First-principles data

Calculations on CaPd4Ga8 (I4/mmm) with DFT-r2SCAN yield a CIELAB lightness of 83, a CIE a* of -1, a yellowness (b*) of 1 and a C* value in CIELAB color space of 2. With DFT-r2SCAN, we obtain for MgRh5Sc2Si2 (No. 127) a CIELAB lightness of 77, a CIE a* of 3, a yellowness (b*) of 11 and a C* value in CIELAB color space of 11. With DFT-r2SCAN, we obtain for Mg3IrAg2In3 (P-62m) a CIELAB lightness of 85, a CIE a* of 4, a yellowness (b*) of 1 and a C* value in CIELAB color space of 4. Calculations on Ga3Ni4Zr (No. 166) with DFT-r2SCAN yield a CIELAB lightness of 78, a CIE a* of -3, a yellowness (b*) of 10 and a C* value in CIELAB color space of 10. Calculations on Al2Ga5Zn2 (No. 2) with DFT-r2SCAN yield a CIELAB lightness of 94, a CIE a* of -1, a yellowness (b*) of 0.00 and a C* value in CIELAB color space of 1. With DFT-r2SCAN, we obtain for Ba4Ga5 (P63/mmc) a CIELAB lightness of 78, a CIE a* of 2, a yellowness (b*) of 5 and a C* value in CIELAB color space of 5. With DFT-r2SCAN, we obtain for LaMn2Ir3 (P6/mmm) a CIELAB lightness of 82, a CIE a* of 0.00, a yellowness (b*) of 6 and a C* value in CIELAB color space of 6. With r2SCAN+rVV10, we obtain for BiSbSc2Y2 (No. 107) a CIELAB lightness of 64, a CIE a* of 3, a yellowness (b*) of -9 and a C* value in CIELAB color space of 9. With DFT-r2SCAN, we obtain for Nb6PtTa5 (No. 71) a CIELAB lightness of 82, a CIE a* of 0.00, a yellowness (b*) of 6 and a C* value in CIELAB color space of 6. With DFT-r2SCAN, we obtain for CuFe2Ga (No. 139) a CIELAB lightness of 80, a CIE a* of 0.00, a yellowness (b*) of 6 and a C* value in CIELAB color space of 6. Calculations on ordered TiGe0.5Si0.5 (No. 11) with DFT-r2SCAN yield a CIELAB lightness of 75, a CIE a* of 0.00, a yellowness (b*) of 6 and a C* value in CIELAB color space of 6. With DFT-r2SCAN, we obtain for AgCuMg2 (No. 225) a CIELAB lightness of 91, a CIE a* of -6, a yellowness (b*) of -2 and a C* value in CIELAB color space of 6. With DFT-r2SCAN, we obtain for AgMg5Rh (No. 123) a CIELAB lightness of 84, a CIE a* of 7, a yellowness (b*) of 1 and a C* value in CIELAB color space of 7. Calculations on Nd2MoC2 (P42/mnm) with DFT-r2SCAN yield a CIELAB lightness of 72, a CIE a* of 2, a yellowness (b*) of 2 and a C* value in CIELAB color space of 3. Calculations on Zr4CN3 (Pm-3m) with DFT-r2SCAN yield a CIELAB lightness of 88, a CIE a* of -7, a yellowness (b*) of 69 and a C* value in CIELAB color space of 70. With DFT-r2SCAN, we obtain for NdNi2Al3 (P6/mmm) a CIELAB lightness of 73, a CIE a* of 1, a yellowness (b*) of -5 and a C* value in CIELAB color space of 5. With DFT-r2SCAN, we obtain for Ba5Zn5In (P-6m2) a CIELAB lightness of 76, a CIE a* of 4, a yellowness (b*) of 10 and a C* value in CIELAB color space of 11. With DFT-r2SCAN, we obtain for CrNb6Rh (No. 139) a CIELAB lightness of 83, a CIE a* of 3, a yellowness (b*) of 3 and a C* value in CIELAB color space of 4. With DFT-r2SCAN, we obtain for BTa4Te5 (No. 12) a CIELAB lightness of 69, a CIE a* of 1, a yellowness (b*) of 1 and a C* value in CIELAB color space of 2. Calculations on As2Ni8Sb (No. 12) with DFT-r2SCAN yield a CIELAB lightness of 78, a CIE a* of 0.00, a yellowness (b*) of 8 and a C* value in CIELAB color space of 8. With DFT-r2SCAN, we obtain for Ge3IrY4 (No. 25) a CIELAB lightness of 73, a CIE a* of 4, a yellowness (b*) of 4 and a C* value in CIELAB color space of 6. With DFT-r2SCAN, we obtain for Ca2Rh2ZnSn3 (Cm) a CIELAB lightness of 74, a CIE a* of 0.00, a yellowness (b*) of 3 and a C* value in CIELAB color space of 3. Calculations on Cu3Sn2Sr (No. 12) with DFT-r2SCAN yield a CIELAB lightness of 74, a CIE a* of 0.00, a yellowness (b*) of 0.00 and a C* value in CIELAB color space of 0.00. With DFT-r2SCAN, we obtain for ordered MgIn0.5Ga4.5 (No. 123) a CIELAB lightness of 96, a CIE a* of 0.00, a yellowness (b*) of 0.00 and a C* value in CIELAB color space of 0.00. Calculations on Sr2Pd3InGe4 (P-4m2) with DFT-r2SCAN yield a CIELAB lightness of 77, a CIE a* of 2, a yellowness (b*) of 13 and a C* value in CIELAB color space of 13. Calculations on PdPt3Sn4Sr2 (No. 115) with DFT-r2SCAN yield a CIELAB lightness of 82, a CIE a* of 0.00, a yellowness (b*) of 12 and a C* value in CIELAB color space of 12. Calculations on La3Rh4Si4 (No. 71) with DFT-r2SCAN yield a CIELAB lightness of 71, a CIE a* of 6, a yellowness (b*) of -3 and a C* value in CIELAB color space of 7. Calculations on Bi2Ge2PdPt7 (No. 139) with DFT-r2SCAN yield a CIELAB lightness of 85, a CIE a* of 0.00, a yellowness (b*) of 4 and a C* value in CIELAB color space of 4. Calculations on La2Ir4GeSb3 (P-4m2) with DFT-r2SCAN yield a CIELAB lightness of 71, a CIE a* of 2, a yellowness (b*) of -1 and a C* value in CIELAB color space of 2. With r2SCAN+rVV10, we obtain for La4PSe3 (Cmmm) a CIELAB lightness of 43, a CIE a* of -4, a yellowness (b*) of -16 and a C* value in CIELAB color space of 17. With DFT-r2SCAN, we obtain for Ti3Nb2B6 (Cmmm) a CIELAB lightness of 75, a CIE a* of 4, a yellowness (b*) of 1 and a C* value in CIELAB color space of 4. Calculations on Mg4Sr (No. 87) with DFT-r2SCAN yield a CIELAB lightness of 92, a CIE a* of 0.00, a yellowness (b*) of 2 and a C* value in CIELAB color space of 2.